Within RPBE on rescaled PBEsol geometries, the step edge parallel to [11̄1] between (110) terraces of molybdenum disilicide (MoSi₂) (C11b structure, unreconstructed, one layer high, from the vicinal (3 2 -1) surface with terraces 9.8 Å wide, third lowest-energy edge termination in PBEsol at midway chemical potentials, whose least coordinated atom is Mo with 5 neighbours, with 1 fewer Si atom per period than the crystal and its terraces would have) (remark: such dipoles came out smaller than the few measured ones) is found to have a step dipole moment per period (positive if it lowers the work function) of 0.430 D.

Within LDA on rescaled PBEsol geometries, the open step along [11-2] on the (111) surface of Al3Sc (L12 structure, unreconstructed, one layer high, from the vicinal (132) surface with terraces 5.8 Å wide, second lowest-energy edge termination in PBEsol at midway chemical potentials, whose least coordinated atom is Al with 6 neighbours, with 0.33 fewer Sc atoms per period than the crystal and its terraces would have) (remark: rough, as it depends on the slab's thickness; such dipoles came out smaller than the few measured ones) is found to have a step dipole moment per period (positive if it lowers the work function) of -0.024 D.

The step edge parallel to [11̄2] between (110) terraces of cubic copper (Cu) [#225] (unreconstructed, one layer high, from the vicinal (5 3 -1) surface with terraces 4.1 Å wide) was studied in RPBE on rescaled PBEsol geometries (remark: rough, as it depends on the slab's thickness; such dipoles came out smaller than the few measured ones), where its step dipole moment per period (positive if it lowers the work function) equals 0.011 D.

Within LDA on rescaled PBEsol geometries, the close-packed B-type step (triangular microfacet) on the (111) surface of cobalt disilicide (CoSi₂) (fluorite structure, unreconstructed, terrace ending in a whole Si-Co-Si layer, one layer high, from the vicinal (110) surface with terraces 4.3 Å wide, third lowest-energy edge termination in PBEsol at midway chemical potentials, whose least coordinated atom is Co with 4 neighbours, with 1 fewer Si atom per period than the crystal and its terraces would have) (remark: such dipoles came out smaller than the few measured ones) is found to have a step dipole moment per period (positive if it lowers the work function) of 0.311 D.

Within DFT-PBEsol, a step running parallel to [011] on Al-terminated (100) terraces of cubic ruthenium aluminide (RuAl) [#221] (unreconstructed, one layer high, from the vicinal (6 -1 1) surface with terraces 12.6 Å wide, second lowest-energy edge termination in PBEsol at midway chemical potentials, whose least coordinated atom is Al with 4 neighbours, with 1 more Al atom per period than the crystal and its terraces would have) (remark: such dipoles came out smaller than the few measured ones) is found to have a step dipole moment per period (positive if it lowers the work function) of -0.635 D.

The step edge parallel to [11̄0] between (110) terraces of tungsten disilicide (WSi₂) (C11b structure, unreconstructed, one layer high, from the vicinal (3 3 -2) surface with terraces 11.7 Å wide, lowest-energy edge termination in PBEsol at midway chemical potentials, whose least coordinated atom is Si with 5 neighbours, with 1 more Si atom per period than the crystal and its terraces would have) was studied in DFT-PBEsol (remark: rough, as it depends on the slab's thickness; such dipoles came out smaller than the few measured ones), where its step dipole moment per period (positive if it lowers the work function) equals -0.029 D.

The step edge parallel to [11̄0] between (110) terraces of cubic nickel monoaluminide (NiAl) [#221] (unreconstructed, one layer high, from the vicinal (3 3 -1) surface with terraces 8.6 Å wide, second lowest-energy edge termination in PBEsol at midway chemical potentials, whose least coordinated atom is Ni with 7 neighbours, with 0.5 fewer Al atoms per period than the crystal and its terraces would have) was studied in RPBE on rescaled PBEsol geometries (remark: rough, as it depends on the slab's thickness; such dipoles came out smaller than the few measured ones), where its step dipole moment per period (positive if it lowers the work function) equals 0.121 D.

Within RPBE on rescaled PBEsol geometries, the close-packed B-type step (triangular microfacet) on the (111) surface of nickel disilicide (NiSi₂) (fluorite structure, unreconstructed, terrace ending in a whole Si-Ni-Si layer, one layer high, from the vicinal (553) surface with terraces 14.3 Å wide, third lowest-energy edge termination in PBEsol at midway chemical potentials, whose least coordinated atom is Si with 4 neighbours, with 1 more Si atom per period than the crystal and its terraces would have) (remark: rough, as it depends on the slab's thickness; such dipoles came out smaller than the few measured ones) is found to have a step dipole moment per period (positive if it lowers the work function) of -0.316 D.

Within RPBE on rescaled PBEsol geometries, the [11̄00]-oriented open step edge on the (0001) face of hexagonal titanium (Ti) [#194] (unreconstructed, one layer high, from the vicinal (11-24) surface with terraces 2.9 Å wide, mean of two alternating steps) (remark: such dipoles came out smaller than the few measured ones) is found to have a step dipole moment per period (positive if it lowers the work function) of 0.593 D.

Within RPBE on rescaled PBEsol geometries, the step along [010] on the (100) surface of Mo [Im-3m] (unreconstructed, one layer high, from the vicinal (701) surface with terraces 10.9 Å wide) (remark: rough, as it depends on the slab's thickness; such dipoles came out smaller than the few measured ones) is found to have a step dipole moment per period (positive if it lowers the work function) of 0.002 D.

Within r²SCAN+rVV10 on rescaled PBEsol geometries, the step edge parallel to [001] between (110) terraces of cubic tantalum (Ta) [#229] (unreconstructed, one layer high, from the vicinal (210) surface with terraces 7.0 Å wide) (remark: such dipoles came out smaller than the few measured ones) is found to have a step dipole moment per period (positive if it lowers the work function) of 0.480 D.

The close-packed A-type step (square microfacet) on the N-terminated (111) surface of cubic titanium nitride (TiN) [#225] (unreconstructed, one layer high, from the vicinal (112) surface with terraces 6.9 Å wide, lowest-energy edge termination in PBEsol at midway chemical potentials, whose least coordinated atom is N with 3 neighbours, with 0.33 fewer N atoms per period than the crystal and its terraces would have) was studied in RPBE on rescaled PBEsol geometries (remark: such dipoles came out smaller than the few measured ones), where its step dipole moment per period (positive if it lowers the work function) equals 1.000 D.